Calculated properties

## Al(acac)I2 adsorbed on Al-terminated Ni2Al3(10-11), acac: acetylacetonate
detailed balance with unit sticking on rev-vdW-DF2 results
remark: this method missed its lab check on binding energies; some starts fell apart, so it may be short-lived
log10 of the desorption rate constant in s⁻¹ at 200 °C: -10.6
log10 of the desorption rate constant in s⁻¹ at 300 °C: -5.3
log10 of the desorption rate constant in s⁻¹ at 400 °C: -1.6

## AlH2(N(CH3)2) adsorbed on Al/Cu-terminated η2-CuAl(001) (axes b < c < a)
detailed balance with unit sticking on r2SCAN+rVV10//rev-vdW-DF2 results
remark: the same calculation in rev-vdW-DF2 missed its lab check on binding energies
log10 of the desorption rate constant in s⁻¹ at 200 °C: -11.7
log10 of the desorption rate constant in s⁻¹ at 300 °C: -6.5
log10 of the desorption rate constant in s⁻¹ at 400 °C: -2.9

## Mo(N(CH3)2)4 adsorbed on a (110)-oriented, silicon-terminated Mo5Si3 substrate
detailed balance with unit sticking on rev-vdW-DF2 results
remark: this method missed its lab check on binding energies; some starts fell apart, so it may be short-lived
log10 of the desorption rate constant in s⁻¹ at 200 °C: -3.5
log10 of the desorption rate constant in s⁻¹ at 300 °C: 0.8
log10 of the desorption rate constant in s⁻¹ at 400 °C: 3.9

## Al(hfac)(CH3)2 adsorbed on Al/Cu-terminated θ-CuAl2(101), hfac: hexafluoroacetylacetonate
detailed balance with unit sticking on rev-vdW-DF2 results
remark: this method missed its lab check on binding energies; some starts fell apart, so it may be short-lived
log10 of the desorption rate constant in s⁻¹ at 200 °C: 1.8
log10 of the desorption rate constant in s⁻¹ at 300 °C: 4.9
log10 of the desorption rate constant in s⁻¹ at 400 °C: 7.2

## CH2CF2 adsorbate on Rh(100)
detailed balance with unit sticking on r2SCAN+rVV10//rev-vdW-DF2 results
remark: the same calculation in rev-vdW-DF2 missed its lab check on binding energies
log10 of the desorption rate constant in s⁻¹ at 200 °C: -0.8
log10 of the desorption rate constant in s⁻¹ at 300 °C: 2.3
log10 of the desorption rate constant in s⁻¹ at 400 °C: 4.4

## Ru(EtCp)2 adsorbed on Al/Ru-terminated RuAl(110)
detailed balance with unit sticking on r2SCAN+rVV10//rev-vdW-DF2 results
remark: the same calculation in rev-vdW-DF2 missed its lab check on binding energies; the slab's lower magnetic state isn't used
log10 of the desorption rate constant in s⁻¹ at 200 °C: 1.9
log10 of the desorption rate constant in s⁻¹ at 300 °C: 4.7
log10 of the desorption rate constant in s⁻¹ at 400 °C: 6.6

## Ni(iPr-dad)2 adsorbed on Al-terminated NiAl(100), iPr-dad: 1,4-diisopropyl-1,4-diazabutadiene
detailed balance with unit sticking on rev-vdW-DF2 results
remark: this method missed its lab check on binding energies
log10 of the desorption rate constant in s⁻¹ at 200 °C: -7.8
log10 of the desorption rate constant in s⁻¹ at 300 °C: -2.8
log10 of the desorption rate constant in s⁻¹ at 400 °C: 0.6

## Si2H6* on Si/Ti-terminated Ti5Si3(0001)
detailed balance with unit sticking on rev-vdW-DF2 results
remark: this method missed its lab check on binding energies; the program warned about an electronic state
log10 of the desorption rate constant in s⁻¹ at 200 °C: -10.0
log10 of the desorption rate constant in s⁻¹ at 300 °C: -5.3
log10 of the desorption rate constant in s⁻¹ at 400 °C: -2.1

## AlCpCl2 adsorbed on Al-terminated D023-ZrAl3(110)
detailed balance with unit sticking on rev-vdW-DF2 results
remark: this method missed its lab check on binding energies
log10 of the desorption rate constant in s⁻¹ at 200 °C: -6.8
log10 of the desorption rate constant in s⁻¹ at 300 °C: -2.6
log10 of the desorption rate constant in s⁻¹ at 400 °C: 0.3

## CH3F adsorbed on Ir(100)
detailed balance with unit sticking on optB88-vdW//rev-vdW-DF2 results
remark: the same calculation in rev-vdW-DF2 missed its lab check on binding energies
log10 of the desorption rate constant in s⁻¹ at 200 °C: 11.6
log10 of the desorption rate constant in s⁻¹ at 300 °C: 11.9
log10 of the desorption rate constant in s⁻¹ at 400 °C: 12.2

## HfF3 adsorbate on the Si termination of HfSi(210) (axis convention b < c < a)
detailed balance with unit sticking on optB88-vdW//rev-vdW-DF2 results
remark: the same calculation in rev-vdW-DF2 missed its lab check on binding energies
log10 of the desorption rate constant in s⁻¹ at 200 °C: -16.3
log10 of the desorption rate constant in s⁻¹ at 300 °C: -10.4
log10 of the desorption rate constant in s⁻¹ at 400 °C: -6.3

## SiH3OCH(CH3)2 adsorbed on Si/Ti-terminated C54-TiSi2(131) (axes a < b < c)
detailed balance with unit sticking on RPBE//rev-vdW-DF2 results
remark: the same calculation in rev-vdW-DF2 missed its lab check on binding energies; some starts fell apart, so it may be short-lived
log10 of the desorption rate constant in s⁻¹ at 200 °C: 11.0
log10 of the desorption rate constant in s⁻¹ at 300 °C: 12.2
log10 of the desorption rate constant in s⁻¹ at 400 °C: 13.1